ωB97M-V/SMD//B3LYP-D4 with no outer waters predicts that [VOCl2(OH)(H2O)2](aq) (distorted octahedral, singlet) has an IAO-derived charge on the vanadium atom of 1.31 e, a mean IAO partial charge on the Cl ligands of -0.49 e, a partial charge of the oxo oxygen in the intrinsic atomic orbital basis of -0.35 e, a mean net charge per inner-sphere water molecule in the intrinsic atomic orbital basis of 0.13 e, an IAO fragment charge of the hydroxido ligand of -0.23 e and a maximum hydrogen IAO charge of 0.435 e.
ωB97M-V/SMD//B3LYP-D4 with no outer waters gives the [VO2(OH)2]⁻ anion in water (tetrahedral, singlet) an IAO-derived charge on the vanadium atom of 1.43 e, an average intrinsic atomic orbital (IAO) charge per OH ligand of -0.47 e, a mean intrinsic atomic orbital (IAO) charge per oxo group of -0.75 e and a maximum hydrogen IAO charge of 0.404 e.
ωB97M-V/SMD//B3LYP-D4 with no outer waters predicts that the [VO(OH)3(H2O)]⁻ anion in water (distorted trigonal bipyramidal, doublet) has an IAO-derived charge on the vanadium atom of 1.42 e, an average intrinsic atomic orbital (IAO) charge per OH ligand of -0.59 e, a partial charge of the oxo oxygen in the intrinsic atomic orbital basis of -0.77 e, a total IAO partial charge of the H₂O ligand of 0.13 e, a maximum hydrogen IAO charge of 0.429 e and an integrated spin density on V of 1.08.
ωB97M-V/SMD//B3LYP-D4 with no outer waters predicts that [VO(OH)2(H2O)2](aq) (trigonal bipyramidal, doublet) has an IAO-derived charge on the vanadium atom of 1.44 e, an average intrinsic atomic orbital (IAO) charge per OH ligand of -0.56 e, a mean net charge per inner-sphere water molecule in the intrinsic atomic orbital basis of 0.18 e, a partial charge of the oxo oxygen in the intrinsic atomic orbital basis of -0.68 e, a maximum hydrogen IAO charge of 0.440 e and an integrated spin density on V of 1.10.
ωB97M-V/SMD//B3LYP-D4 with no outer waters gives the aqueous species VCl(OH)(H2O)4⁺ (octahedral, triplet) an IAO-derived charge on the vanadium atom of 1.39 e, an IAO charge on the Cl ligand of -0.61 e, a mean net charge per inner-sphere water molecule in the intrinsic atomic orbital basis of 0.16 e, an IAO fragment charge of the hydroxido ligand of -0.44 e, a maximum hydrogen IAO charge of 0.443 e and an integrated spin density on V of 2.00.
ωB97M-V/SMD//B3LYP-D4 with no outer waters gives [VCl2(OH)(H2O)3](aq) (octahedral, triplet) an IAO-derived charge on the vanadium atom of 1.30 e, a mean IAO partial charge on the Cl ligands of -0.64 e, a mean net charge per inner-sphere water molecule in the intrinsic atomic orbital basis of 0.14 e, an IAO fragment charge of the hydroxido ligand of -0.45 e, a maximum hydrogen IAO charge of 0.435 e and an integrated spin density on V of 2.01.
ωB97M-V/SMD//B3LYP-D4 with no outer waters gives the aqueous species VO(H2O2)(O2)(H2O)3⁺ (distorted pentagonal bipyramidal, singlet, ligand bound by 2 O and 1 OH, protonated at O and coordinated O; ligand, in any protonation state: peroxide) an IAO-derived charge on the vanadium atom of 1.41 e, a sum of IAO partial charges over the atoms of the H2O2 ligand of 0.19 e, a sum of IAO partial charges over the atoms of the O2 ligand of -0.71 e, a mean net charge per inner-sphere water molecule in the intrinsic atomic orbital basis of 0.18 e, a partial charge of the oxo oxygen in the intrinsic atomic orbital basis of -0.43 e and a maximum hydrogen IAO charge of 0.454 e.
ωB97M-V/SMD//B3LYP-D4 with no outer waters gives aqueous [VO2F2]⁻ (tetrahedral, singlet) an IAO-derived charge on the vanadium atom of 1.51 e, a mean IAO partial charge on the F ligands of -0.57 e and a mean intrinsic atomic orbital (IAO) charge per oxo group of -0.69 e.